Calculated properties

| Crystal | Symmetry | System | Theory | Result |
|---|---|---|---|---|
| Ga2NP | P3m1, trigonal | - | r2SCAN | near-Fermi-level density of states (DOS, window half-width ≈ 0.2 eV) 0.064 states/eV per atom |
| TiHf2NbO8 | Pmmm, orthorhombic | - | PET-OMat-S (machine-learned potential) | incompressibility 212 GPa |
| TaSnPtS6 | P3m1 | at 1 GPa | r2SCAN | near-Fermi-level density of states (DOS, window half-width ≈ 0.2 eV) 0.223 states/eV per atom |
| wurtzite Si0.5Ge0.5 | - | - | r2SCAN | Hill shear modulus 63.28 GPa; isotropic Young's modulus in the Voigt–Reuss–Hill (VRH) scheme 152.5 GPa; energy relative to the P-6m2 phase 12.87 meV atom⁻¹; Poisson's ratio ν_H in the Hill approximation 0.205; H_V (empirical estimate) 9.555 GPa |